DFT results

Formula; Symmetry; System; Method; Remark; ΔEf [eV]
monoclinic Ti₃CuGa₃; #12; neutral Ti_Ga center (next to 1 Cu, 3 Ga and 7 Ti), pure-element reservoirs, 42-atom supercell; MACE-MPA-0 (machine-learned potential); -; 1.2
CoPtNiSi3; R3m; neutral Pt vacancy, 24-atom cell, from the pure elements; DFT-LDA; doubtful: it includes the strain energy of another functional's geometry; 2.1
MgHg3S3Se; R3m; neutral Mg vacancy, 32-atom cell, from the pure elements; SevenNet-l3i5 (machine-learned potential); -; 4.1
monoclinic La₃Ni₈Sn; #8; neutral V_Ni center (site 4 of 4), pure-element reservoirs, 36-atom supercell; r2SCAN meta-GGA; -; 1.0
tetragonal ordered V₃W₀.₅Mo₀.₅; #123; neutral v_V center (site 2 of 3), pure-element reservoirs, 32-atom supercell; TM; doubtful: it includes the strain energy of another functional's geometry; 3.3
monoclinic KV₅S₈; #12; neutral v_V center (site 3 of 3), pure-element reservoirs, 28-atom supercell; PET-OMat-S (machine-learned potential); -; 2.2
trigonal Ba₂Sr₇; #162; neutral Sr_Ba center, Ba-rich limit, 27-atom supercell; optPBE-vdW; doubtful: it includes the strain energy of another functional's geometry; 0.0
cubic ordered W₀.₂₅Mo₀.₇₅; #223; neutral Hᵢ center, W-rich limit, 32-atom supercell; r2SCAN-L; doubtful: it includes the strain energy of another functional's geometry; 0.3
monoclinic Mg₆InGa₅; #12; neutral V_Ga center (site 3 of 3), pure-element reservoirs, 24-atom supercell; TM; doubtful: it includes the strain energy of another functional's geometry; 1.1
tetragonal Rb₂SrCaAs₂; #115; neutral V_Sr center, pure-element reservoirs, 24-atom supercell; SevenNet-0+D3(BJ) (machine-learned potential); -; 2.6
tetragonal NbRuNiAl; #119; neutral Al_Ni center, pure-element reservoirs, 32-atom supercell; r2SCAN meta-GGA; -; 0.2
rhombohedral RbPt₂Se₃; #166; neutral V_Se center, pure-element reservoirs, 24-atom supercell; DFT (PBEsol); -; 2.7
tetragonal LaTa₂Ir₂; #139; neutral Ir_Ta center, pure-element reservoirs, 25-atom supercell; r2SCAN+SOC; doubtful: it includes the strain energy of another functional's geometry; 0.8
tetragonal CrTi₃C₂N₂; #99; neutral V_C center (next to 1 Cr and 5 Ti), pure-element reservoirs, 32-atom supercell; r2SCAN meta-GGA; -; 1.3
monoclinic ordered Sc₀.₂Al₀.₈N; #8; neutral Sc_Al center (site 3 of 4), pure-element reservoirs, 50-atom supercell; DFT (PBEsol); -; -0.1
trigonal Ni₂ZnAl₂; #164; neutral V_Al center, pure-element reservoirs, 30-atom supercell; SCAN+rVV10; doubtful: it includes the strain energy of another functional's geometry; 3.5